orthorhombic FeSbP (Pmn2_1); SevenNet-l3i5 (machine-learned potential); minimum optical phonon frequency ω_min at the Γ point (imaginary modes negative): 83.48 cm-1